{"formula": "monoclinic AlNbO4", "sg": "C2/m", "case": "(001) surface, 12.3 Å film", "xc": "DFT (PBE)", "remark": "doubtful: it includes the strain energy of another functional's geometry", "surface energy σ [J/m^2]": 0.6}
{"formula": "rhombohedral CdInAlO4(11-20) surface", "sg": "#160", "case": "6.7 Å thick layer", "xc": "DFT (PBE)", "surface energy σ [J/m^2]": 0.7}
{"formula": "L12 Fe3Pd(111) surface", "case": "4.3 Å thick layer", "xc": "PET-OMat-S (machine-learned potential)", "surface energy σ [J/m^2]": 1.9}
{"formula": "BeZnO2", "sg": "I-42d", "case": "(110) surface, 6.0 Å film", "xc": "DFT (PBEsol)", "surface energy σ [J/m^2]": 1.2}
{"formula": "ferroelectric lithium niobate(11-20) surface", "case": "7.7 Å thick layer", "xc": "DFT (PBEsol)", "surface energy σ [J/m^2]": 1.2}
{"formula": "wurtzite aluminum nitride(11-20) surface", "case": "7.8 Å thick layer", "xc": "vdW-DF-C09", "surface energy σ [J/m^2]": 2.8}
{"formula": "tetragonal Co3Pd2(110) surface", "sg": "#139", "case": "7.4 Å thick layer", "xc": "MEAM (force field)", "surface energy σ [J/m^2]": 2.1}
{"formula": "tetragonal InBi (indium bismuthide)", "sg": "#129", "case": "(100)-oriented surface, 9.9 Å thick layer", "xc": "PET-OMat-S (machine-learned potential)", "surface energy σ [J/m^2]": 0.3}
{"formula": "α-germanium telluride(11-20) surface", "sg": "#160", "case": "22.9 Å thick layer", "xc": "DFT (PBE)", "remark": "doubtful: it includes the strain energy of another functional's geometry", "surface energy σ [J/m^2]": 0.2}
{"formula": "zinc-blende indium arsenide(110) surface", "sg": "#216", "case": "13.1 Å thick layer", "xc": "RPBE", "remark": "doubtful: it includes the strain energy of another functional's geometry", "surface energy σ [J/m^2]": 0.4, "experiment": "surface energy = 0.43 J/m² (single crystal, (110) face, indentation)"}
{"formula": "BeCo", "sg": "Pm-3m", "case": "(110) surface, 3.6 Å film", "xc": "MACE-MPA-0 (machine-learned potential)", "surface energy σ [J/m^2]": 2.7}
{"formula": "BaSrF4", "sg": "R-3m", "case": "(11-20) surface, 4.3 Å film", "xc": "DFT (PBE)", "surface energy σ [J/m^2]": 0.4}
{"formula": "β1-NiZn(110) surface", "case": "11.5 Å thick layer", "xc": "DFT (PBEsol)", "remark": "doubtful: it includes the strain energy of another functional's geometry", "surface energy σ [J/m^2]": 1.9}
{"formula": "Ge3C", "sg": "P-4m2", "case": "(100) surface, 16.3 Å film", "xc": "PET-OMat-S (machine-learned potential)", "surface energy σ [J/m^2]": 0.6}
{"formula": "tetragonal NiIn2(101) surface", "sg": "#140", "case": "10.3 Å thick layer", "xc": "DFT (PBE)", "remark": "doubtful: it includes the strain energy of another functional's geometry", "surface energy σ [J/m^2]": 0.6}
{"formula": "Ga", "sg": "Cmce", "case": "(100) surface, 6.8 Å film", "xc": "DFT (PBEsol)", "surface energy σ [J/m^2]": 0.6, "experiment": "Ga (Cmce): mean surface energy = 0.77 J/m² (293 K)"}
{"formula": "Sn4Ge3", "sg": "C2/m", "case": "(001) surface, 18.5 Å film", "xc": "r2SCAN meta-GGA", "remark": "doubtful: it includes the strain energy of another functional's geometry", "surface energy σ [J/m^2]": 0.2}
{"formula": "NiAs-type titanium monosulfide(10-10) surface", "case": "13.8 Å thick layer", "xc": "MACE-MPA-0 (machine-learned potential)", "surface energy σ [J/m^2]": 0.9}
{"formula": "MgO", "sg": "Fm-3m", "case": "(001) surface, 12.6 Å film", "xc": "PBE+D2", "remark": "doubtful: it includes the strain energy of another functional's geometry", "surface energy σ [J/m^2]": 1.3, "experiment": "surface energy = 1.15 J/m² (single crystal, (001) face, 298 K, in air, cleavage)"}
{"formula": "Ga3PAs2", "sg": "Imm2", "case": "(100) surface, 7.9 Å film", "xc": "PET-OMat-S (machine-learned potential)", "surface energy σ [J/m^2]": 0.6}
{"formula": "orthorhombic TiO2 (titanium dioxide)", "sg": "#62", "case": "(010)-oriented surface, 7.5 Å thick layer", "xc": "PBE+U", "surface energy σ [J/m^2]": 0.5, "experiment": "TiO2 (rutile, P42/mnm): mean surface energy = 2.2 J/m² (calorimetry)"}
{"formula": "dhcp aluminum(0001) surface", "sg": "#194", "case": "11.6 Å thick layer", "xc": "CHGNet 0.3.0 (machine-learned potential)", "surface energy σ [J/m^2]": 0.4, "experiment": "Al (Fm-3m): mean surface energy = 1.12 J/m²"}
{"formula": "tetragonal Ga3N2As(100) surface", "sg": "#119", "case": "7.0 Å thick layer", "xc": "PET-OMat-S (machine-learned potential)", "surface energy σ [J/m^2]": 0.7}
{"formula": "monoclinic W5Re2(110) surface", "sg": "#12", "case": "4.3 Å thick layer", "xc": "PET-OMat-S (machine-learned potential)", "surface energy σ [J/m^2]": 3.1}